Simulation summary

Calculations on the product complex of the gas-phase protolysis Ru(EtCp)(dmpd) + HCl → Ru(EtCp)Cl + Hdmpd (singlet; Hdmpd: 2,4-dimethyl-1,3-pentadiene, dmpd: 2,4-dimethylpentadienyl) with PBE0-D3(BJ)//ωB97X-D3(BJ) (remark: not checked against measurements) yield a ΔH(298 K) relative to separated reactants of -62.4 kJ/mol. With ωB97M-V//ωB97X-D3(BJ), we obtain for the reactant complex of the gas-phase reaction Si(CH3)2(N(CH3)2)2 + Si(OH)(NH2)3 → Si(CH3)2(N(CH3)2)(OSi(NH2)3) + HN(CH3)2 (singlet; second reactant: a molecular model of a silanol on nitride; surface modeled: silicon nitride) (remark: not checked against measurements) a ΔH(298 K) relative to separated reactants of -35.6 kJ/mol. With ωB97M-V//ωB97X-D3(BJ), we obtain for the product adduct in the gas-phase ligand-exchange reaction of MoOF$_4$ with BH$_3$ to give MoH(O)F$_3$ and BH$_2$F (multiplicity: singlet) (remark: not checked against measurements) a ΔH(298 K) relative to separated reactants of -51.4 kJ/mol. Calculations on the product complex (PC) for the silylation Nb(CH$_3$O)$_5$(g) + SiH$_4$(g) → Nb(CH$_3$O)$_4$(SiH$_3$)(g) + CH$_3$OH(g) (multiplicity: singlet) with ωB97M-V//ωB97X-D3(BJ) (remark: not checked against measurements) yield a ΔH(298 K) relative to separated reactants of 69.2 kJ/mol. With ωB97M-V//ωB97X-D3(BJ), we obtain for the product adduct in the gas-phase ligand-exchange reaction of RhCl(CO)$_2$ with Zn(C$_2$H$_5$)$_2$ to give Rh(C$_2$H$_5$)(CO)$_2$ and Zn(C$_2$H$_5$)Cl (multiplicity: singlet) (remark: not checked against measurements) a ΔH(298 K) relative to separated reactants of -161.2 kJ/mol. Calculations on the reactant complex of the gas-phase reaction Mo(cyclo[CH2CHCHCHCHCHCH])(CO)2 + HOSiH2OSiH2OH → MoH(cyclo[CH2CHCHCHCHCHCH])(OSiH2OSiH2OH)(CO)2 (singlet; second reactant: a molecular model of a pair of neighbouring silanols; surface modeled: silica) with ωB97M-V//ωB97X-D3(BJ) (remark: not checked against measurements) yield a ΔH(298 K) relative to separated reactants of -115.7 kJ/mol. With PW6B95-D3(BJ)//ωB97X-D3(BJ), we obtain for the reactant complex of the gas-phase ligand exchange Al(CH3CH(CH3)O)(CH3)2 + BH3 → AlH(CH3)2 + BH2OCH(CH3)2 (multiplicity: singlet) (remark: not checked against measurements) a ΔH(298 K) relative to separated reactants of -134.9 kJ/mol. With ωB97M-V//ωB97X-D3(BJ), we obtain for the reactant complex (RC) for the abstraction HfF$_4$(g) + CH$_3$(g) → HfF$_3$(g) + CH$_3$F(g) (multiplicity: doublet) (remark: not checked against measurements; strong spin-orbit coupling is left out) a ΔH(298 K) relative to separated reactants of -20.6 kJ/mol. With ωB97M-V//ωB97X-D3(BJ), we obtain for the reactant complex of the gas-phase abstraction Ni(tmeda)Cl2 + OH → Ni(CH3N(CH3)CH2CHN(CH3)CH3)Cl2 + H2O (doublet; tmeda: tetramethylethylenediamine) (remark: not checked against measurements; spin-contaminated) a ΔH(298 K) relative to separated reactants of -94.2 kJ/mol. Calculations on the prereaction complex for gas-phase formation of RhI(PF3)2 and HCl from RhCl(PF3)2 and HI by protonolysis (singlet) with PBE0-D3(BJ)//ωB97X-D3(BJ) (remark: not checked against measurements) yield a ΔH(298 K) relative to separated reactants of -80.5 kJ/mol. With ωB97M-V//ωB97X-D3(BJ), we obtain for the reactant complex of the gas-phase ligand exchange ScBr3 + SiH3N(CH3)2 → Sc(N(CH3)2)Br2 + SiH3Br (singlet) (remark: not checked against measurements) a ΔH(298 K) relative to separated reactants of -156.5 kJ/mol. Calculations on the reactant complex of the gas-phase abstraction WH2Cp2 + NH2 → WHCp2 + NH3 (multiplicity: doublet) with ωB97M-V//ωB97X-D3(BJ) (remark: not checked against measurements; strong spin-orbit coupling is left out) yield a ΔH(298 K) relative to separated reactants of -15.6 kJ/mol. Calculations on the product adduct in the gas-phase ligand-exchange reaction of Al(CH$_3$)$_2$Cl with Zn(C$_2$H$_5$)$_2$ to give Al(C$_2$H$_5$)(CH$_3$)$_2$ and Zn(C$_2$H$_5$)Cl (multiplicity: singlet) with r2SCAN-D4//ωB97X-D3(BJ) (remark: not checked against measurements) yield a ΔH(298 K) relative to separated reactants of -72.4 kJ/mol. Calculations on an intermediate in the gas-phase ligand-exchange reaction Rh(CH$_2$CHCH$_2$)(CO)$_2$ + BH$_3$ → RhH(CO)$_2$ + BH$_2$CH$_2$CHCH$_2$ (2S+1 = 1, both reactant-side and product-side bonds present) with r2SCAN-D4//ωB97X-D3(BJ) (remark: not checked against measurements) yield a ΔH(298 K) relative to separated reactants of -88.8 kJ/mol. With PBE0-D3(BJ)//ωB97X-D3(BJ), we obtain for the reactant complex of the gas-phase ligand exchange Cu(acac)2 + AlH3 → CuH(acac) + AlH2(acac) (doublet; acac: acetylacetonate) (remark: not checked against measurements) a ΔH(298 K) relative to separated reactants of -108.9 kJ/mol. Calculations on an intermediate of the gas-phase oxidative addition Ru(Me-amd)2(CO) + H2 → RuH2(Me-amd)2(CO) (singlet, with both the old and the new bonds; Me-amd: N,N'-dimethylacetamidinate) with PW6B95-D3(BJ)//ωB97X-D3(BJ) (remark: not checked against measurements) yield a ΔH(298 K) relative to separated reactants of -51.2 kJ/mol. Calculations on the reactant complex of the gas-phase abstraction MoF5 + CH3 → MoF4 + CH3F (triplet) with PW6B95-D3(BJ)//ωB97X-D3(BJ) (remark: not checked against measurements) yield a ΔH(298 K) relative to separated reactants of -31.4 kJ/mol. Calculations on the MoF$_6$···H pre-reaction complex for gas-phase abstraction leading to MoF$_5$ + HF (multiplicity: doublet) with PW6B95-D3(BJ)//ωB97X-D3(BJ) (remark: not checked against measurements) yield a ΔH(298 K) relative to separated reactants of 0.6 kJ/mol. Calculations on the product complex of the gas-phase reaction Ru(EtCp)2 + SiH(NH2)3 → RuH(EtCp) + Si(NH2)3(cyclo[C(CH2CH3)CHCHCHCH]) (singlet; second reactant: a molecular model of a hydride on nitride; surface modeled: silicon nitride) with ωB97M-V//ωB97X-D3(BJ) (remark: not checked against measurements) yield a ΔH(298 K) relative to separated reactants of 94.0 kJ/mol. With r2SCAN-D4//ωB97X-D3(BJ), we obtain for the pre-reactive complex in the gas-phase reaction of WCl$_5$ with CH$_3$CH(CH$_3$)OH forming W(CH$_3$CH(CH$_3$)O)Cl$_4$ and HCl (multiplicity: doublet) (remark: not checked against measurements; strong spin-orbit coupling is left out) a ΔH(298 K) relative to separated reactants of -88.8 kJ/mol. With PBE0-D3(BJ)//ωB97X-D3(BJ), we obtain for the product complex (PC) for the abstraction TaF$_5$(g) + SiH$_3$(g) → TaF$_4$(g) + SiH$_3$F(g) (multiplicity: doublet) (remark: not checked against measurements; strong spin-orbit coupling is left out) a ΔH(298 K) relative to separated reactants of -65.0 kJ/mol. Calculations on an intermediate of the gas-phase ligand exchange TiI4 + AlH3 → TiHI3 + AlH2I (singlet, with both the old and the new bonds) with r2SCAN-D4//ωB97X-D3(BJ) (remark: not checked against measurements) yield a ΔH(298 K) relative to separated reactants of -94.5 kJ/mol. With PBE0-D3(BJ)//ωB97X-D3(BJ), we obtain for the reactant-side complex (gas-phase oxidative addition, RhCl(PF3) + SiH2Cl2 → Rh(SiH2Cl)Cl2(PF3)) (triplet) (remark: not checked against measurements) a ΔH(298 K) relative to separated reactants of -72.1 kJ/mol. Calculations on the reactant complex of the gas-phase protolysis MoF6 + (CH3)3CNH2 → Mo((CH3)3CNH)F5 + HF (singlet) with ωB97M-V//ωB97X-D3(BJ) (remark: not checked against measurements) yield a ΔH(298 K) relative to separated reactants of -63.4 kJ/mol.